* Cu2 O7 Sr4 (P2_1/c, monoclinic), conduction electrons: r2SCAN with spin–orbit coupling (remark: The undoped crystal's own electrons and holes change the coefficient by 10 μV/K or more up to 10¹⁹ per cm³ at 900 K, and the second set's often at heavier doping and lower temperature too. Those values hang on the gap, and on giving electrons and holes the same relaxation time. r2SCAN usually makes a gap too narrow. HSE06 gives these bands a gap of 2.18 eV) Seebeck coefficient at 900 K (doping 1e+18 per cm³) -196 μV/K, Seebeck coefficient at 900 K (doping 1e+19 per cm³) -525 μV/K, Seebeck coefficient at 900 K (doping 1e+20 per cm³) -371 μV/K, Seebeck coefficient at 900 K (doping 1e+21 per cm³) -169 μV/K
* As1 Ca1 Na1 O4 (Pnma, orthorhombic): DFT (r2SCAN) rms displacement along one axis at 298 K (Na) 0.116 Å, rms displacement along one axis at 298 K (Ca) 0.085 Å, rms displacement along one axis at 298 K (As) 0.077 Å, rms displacement along one axis at 298 K (O) 0.099 Å
* Mn3 O10 Sr4 (Cmce, orthorhombic), T = 300 K: r2SCAN+U cubic forces at classical thermal displacements percent of harmonic 14, four phonon percent of heat carrying phonons scattering 14, tunnelling percent of conductivity 26
* O1 Zn1 (P3m1, trigonal): r2SCAN with spin–orbit coupling (remark: The undoped crystal's own electrons and holes change the coefficient by 10 μV/K or more up to 10¹⁸ per cm³ at 900 K, and the second set's often at heavier doping and lower temperature too. Those values hang on the gap, and on giving electrons and holes the same relaxation time. r2SCAN usually makes a gap too narrow. HSE06 gives these bands a gap of 2.44 eV) undoped conductivity over relaxation time (a, 900 K) 0.0080 ×10¹⁸ per Ω m s, undoped conductivity over relaxation time (c, 900 K) 0.0076 ×10¹⁸ per Ω m s